When BaAgSeF (P4/nmm) (temperature: 300) is calculated with Boltzmann equation in PBEsol, the directionally averaged lattice thermal conductivity κ_l at 300 K from the phonon BTE with PBEsol force constants is 1.18 W/(m K), the smallest principal value of the PBEsol BTE lattice thermal conductivity tensor at 300 K is 0.79 W/(m K), the lattice thermal conductivity anisotropy κ_max/κ_min at 300 K (PBEsol, BTE) is 1.72, the mean relative phonon linewidth at 300 K (BTE, PBEsol) is 7.65 % and the κ_C/(κ_P + κ_C) at T = 300 K (PBEsol phonon BTE) is 10.03 %.
We ran Boltzmann equation in PBEsol on Mg2ScCr3S8 (R-3m) (temperature: 300) (remark: without scattering by spins) and found that its directionally averaged lattice thermal conductivity κ_l at 300 K from the phonon BTE with PBEsol force constants is 11.65 W/(m K), its smallest principal value of the PBEsol BTE lattice thermal conductivity tensor at 300 K is 11.57 W/(m K) and its lattice thermal conductivity anisotropy κ_max/κ_min at 300 K (PBEsol, BTE) is 1.02.
When AgZn2InTe4 (I-42m) (temperature: 300) is calculated with Boltzmann equation in PBEsol, the directionally averaged lattice thermal conductivity κ_l at 300 K from the phonon BTE with PBEsol force constants is 4.38 W/(m K), the smallest principal value of the PBEsol BTE lattice thermal conductivity tensor at 300 K is 4.20 W/(m K), the lattice thermal conductivity anisotropy κ_max/κ_min at 300 K (PBEsol, BTE) is 1.07, the mean relative phonon linewidth at 300 K (BTE, PBEsol) is 1.79 % and the κ_C/(κ_P + κ_C) at T = 300 K (PBEsol phonon BTE) is 1.92 %.
When Cr3BO6 (Pnma) (temperature: 300) is calculated with Boltzmann equation in PBEsol (remark: without scattering by spins), the directionally averaged lattice thermal conductivity κ_l at 300 K from the phonon BTE with PBEsol force constants is 27.49 W/(m K), the smallest principal value of the PBEsol BTE lattice thermal conductivity tensor at 300 K is 23.65 W/(m K) and the lattice thermal conductivity anisotropy κ_max/κ_min at 300 K (PBEsol, BTE) is 1.39.
When post-perovskite CaPtO3 (temperature: 300) is calculated with Boltzmann equation in PBEsol, the directionally averaged lattice thermal conductivity κ_l at 300 K from the phonon BTE with PBEsol force constants is 24.41 W/(m K), the smallest principal value of the PBEsol BTE lattice thermal conductivity tensor at 300 K is 10.83 W/(m K), the lattice thermal conductivity anisotropy κ_max/κ_min at 300 K (PBEsol, BTE) is 3.91, the mean relative phonon linewidth at 300 K (BTE, PBEsol) is 0.80 % and the κ_C/(κ_P + κ_C) at T = 300 K (PBEsol phonon BTE) is 0.91 %.
We ran Boltzmann equation in PBEsol on Ag2CdGeS4 (Pna21) (temperature: 300) and found that its directionally averaged lattice thermal conductivity κ_l at 300 K from the phonon BTE with PBEsol force constants is 0.69 W/(m K), its smallest principal value of the PBEsol BTE lattice thermal conductivity tensor at 300 K is 0.60 W/(m K), its lattice thermal conductivity anisotropy κ_max/κ_min at 300 K (PBEsol, BTE) is 1.29, its mean relative phonon linewidth at 300 K (BTE, PBEsol) is 4.04 % and its κ_C/(κ_P + κ_C) at T = 300 K (PBEsol phonon BTE) is 21.09 %.
When Cd3BeTe4 (P-43m) (temperature: 300) is calculated with Boltzmann equation in PBEsol, the directionally averaged lattice thermal conductivity κ_l at 300 K from the phonon BTE with PBEsol force constants is 4.62 W/(m K), the smallest principal value of the PBEsol BTE lattice thermal conductivity tensor at 300 K is 4.62 W/(m K), the lattice thermal conductivity anisotropy κ_max/κ_min at 300 K (PBEsol, BTE) is 1.00, the mean relative phonon linewidth at 300 K (BTE, PBEsol) is 1.24 % and the κ_C/(κ_P + κ_C) at T = 300 K (PBEsol phonon BTE) is 2.19 %.
We ran Boltzmann equation in PBEsol on ZrSiO3 (R-3) (temperature: 300) and found that its directionally averaged lattice thermal conductivity κ_l at 300 K from the phonon BTE with PBEsol force constants is 7.22 W/(m K), its smallest principal value of the PBEsol BTE lattice thermal conductivity tensor at 300 K is 7.17 W/(m K), its lattice thermal conductivity anisotropy κ_max/κ_min at 300 K (PBEsol, BTE) is 1.01, its mean relative phonon linewidth at 300 K (BTE, PBEsol) is 1.86 % and its κ_C/(κ_P + κ_C) at T = 300 K (PBEsol phonon BTE) is 4.59 %.